Simulation summary

Co8 Ir1 (No. 139), (001) slab, film thickness 3.5 Å; r2SCAN (remark: doubtful); electronic density of states near the Fermi level (within about 0.2 eV): 0.694 states/eV per atom; spin polarisation near the Fermi level: -59.83 %
Ni1 Sb2 (No. 205), (001) slab, film thickness 6.2 Å; HSE06; electronic density of states near the Fermi level (within about 0.2 eV): 0.184 states/eV per atom
In3 Se2 (No. 166), (10-11) slab, film thickness 3.5 Å; PBEsol; electronic density of states near the Fermi level (within about 0.2 eV): 0.479 states/eV per atom
Pd5AgZn4 (P4/mmm), (101) surface, 11.4 Å film; r2SCAN+rVV10; electronic density of states near the Fermi level (within about 0.2 eV): 0.287 states/eV per atom
Al1 Ni1 Yb1 (No. 189), (10-10) slab, film thickness 22.8 Å; r2SCAN (remark: doubtful); electronic density of states near the Fermi level (within about 0.2 eV): 1.609 states/eV per atom
Mo1 S3 Se1 V1 (No. 6), freestanding sheet, thickness 1 layer; LDA; electronic density of states near the Fermi level (within about 0.2 eV): 0.630 states/eV per atom
Ir1 Te6 V2 (No. 12), (110) slab, film thickness 7.7 Å; r2SCAN; electronic density of states near the Fermi level (within about 0.2 eV): 0.444 states/eV per atom; spin polarisation near the Fermi level: 33.46 %; maximum local spin moment: 2.064 μB
Ni5Ge (C2/m), (100) surface, 7.4 Å film; PBEsol; electronic density of states near the Fermi level (within about 0.2 eV): 1.391 states/eV per atom; spin polarisation near the Fermi level: -47.86 %; maximum local spin moment: 0.387 μB
YbAu2Si2, (100) film, about 11 Å thick, with Ni for the outermost Au; r2SCAN; electronic density of states near the Fermi level (within about 0.2 eV): 0.449 states/eV per atom
YGe (I41/amd), (001) surface, 5.3 Å film; LDA (remark: doubtful); electronic density of states near the Fermi level (within about 0.2 eV): 0.841 states/eV per atom
hexagonal PdTe; LDA; electronic density of states near the Fermi level (within about 0.2 eV): 0.514 states/eV per atom; average electron speed at the Fermi level: 5.840 10⁵ m/s
In3 Mg1 Sn2 (No. 65); HSE06; electronic density of states near the Fermi level (within about 0.2 eV): 0.397 states/eV per atom